Simulation summary

formula; symmetry; case; expt.; theory; remark; result
Ag2 As1 Bi1 Ni2 O12 V2; No. 142; double counting: following, kelvin: 600; -; PBEsol+DMFT at 600 K, paramagnetic; -; "paramagnet's gap by DMFT 1.8 eV; paramagnet's largest lasting local moment along one axis by DMFT 1.85 μB; largest instantaneous local moment along one axis by DMFT 1.90 μB"
Ca1 Ge1; No. 62; spin-orbit: if heavy; -; anisotropic Eliashberg theory in r2SCAN; -; superconducting temperature by anisotropic Eliashberg theory in r2SCAN, with any correction for spin-orbit coupling 0.0 K
B1 N1 Sc3; No. 166; -; -; r²SCAN; -; bulk modulus 108 GPa
Au6 Ge6 Li4 Rh1; No. 229; -; -; GGA-PBEsol; -; net magnetic moment 0.00 μB/atom
WMo2O6; P42/mnm; temperature: 300; -; Boltzmann equation in r2SCAN+U; without scattering by spins; "mean lattice thermal conductivity in r2SCAN+U at 300 K 25.8 W/(m K); lattice thermal conductivity in its worst direction at 300 K by the Boltzmann equation in r2SCAN+U 23.96 W/(m K); ratio of the best direction's lattice thermal conductivity to the worst's at 300 K by the Boltzmann equation in r2SCAN+U 1.11"
F6 Sr1 Zn2; No. 162; -; -; r²SCAN; -; formation energy -3.13 eV/atom
Cd1 Na4 P2; No. 11; -; -; r2SCAN+rVV10; -; bulk modulus 32 GPa
B1 C2 N1; No. 160; temperature: 300, grain: 20; -; HSE; -; "lattice thermal conductivity in its best direction at 300 K by the Boltzmann equation in HSE06 1234.39 W/(m K); mean lattice thermal conductivity with one isotope of each element at 300 K by the Boltzmann equation in HSE06 2094.32 W/(m K); share of the heat-carrying phonons' scattering that is by four-phonon collisions at 300 K by the Boltzmann equation in HSE06 0.4 %; free path beyond which half of the heat is carried at 300 K by the Boltzmann equation in HSE06 597.6 nm; lattice thermal conductivity along a at 300 K by the Boltzmann equation in HSE06 1234.39 W/(m K); lattice thermal conductivity along b at 300 K by the Boltzmann equation in HSE06 1234.39 W/(m K)"
Ga1 N3 W1; No. 9; (111) slab; -; r²SCAN; may be polar; surface energy 1.14 J/m2
Co4 N1; No. 221; -; -; r²SCAN; -; "density 8.16 g/cm³; energy above competing phases 94 meV/atom; cohesive energy 4.65 eV/atom; states at Fermi level 0.98 per eV per atom"
Nb1 Ni1; No. 227; -; Nb1 Ni1 (phase not stated): formation enthalpy = -45.2 kJ/mol; r²SCAN; -; formation energy -0.13 eV/atom
KSr3Ti2Ta2O12; P-4m2; -; -; G₀W₀@r2SCAN; -; "narrowing of the bands at the Fermi level by G0W0 from r2SCAN 9 %; occupied bandwidth by G0W0 from r2SCAN 0.35 eV; quasiparticle weight Z at the Fermi level by G0W0 from r2SCAN 0.56"
ZrNb2Sn; P42/mmc; -; -; r²SCAN; -; formation energy -0.23 eV/atom
N5 Sc2 Y1 Zr2; No. 12; spin-orbit: if heavy; -; anisotropic Eliashberg theory in r2SCAN; -; superconducting temperature by anisotropic Eliashberg theory in r2SCAN, with any correction for spin-orbit coupling 0.7 K
As1 In1 K1 Sb1 Zn1; No. 62; -; -; HSE06+D3; -; volume 26.6 Å³/atom
Cs2Hg2ZnSnSb4; Pmn21; -; -; r²SCAN; "without scattering by electrons; metallic, and in good metals electrons carry most of the heat; the lattice part leaves out scattering by electrons, so may be too high"; "lattice thermal conductivity along a at 300 K by the Boltzmann equation in r2SCAN 0.71 W/(m K); lattice thermal conductivity along b at 300 K by the Boltzmann equation in r2SCAN 0.47 W/(m K); lattice thermal conductivity along c at 300 K by the Boltzmann equation in r2SCAN 0.45 W/(m K); mean lattice thermal conductivity with one isotope of each element at 300 K by the Boltzmann equation in r2SCAN 0.55 W/(m K); lattice thermal conductivity in its best direction at 300 K by the Boltzmann equation in r2SCAN 0.71 W/(m K)"